{"formula": "NbWHf2O8", "sg": "Cm, No. 8", "xc": "r2SCAN+D3(BJ)-ATM", "energy of formation [eV/atom]": -2.97}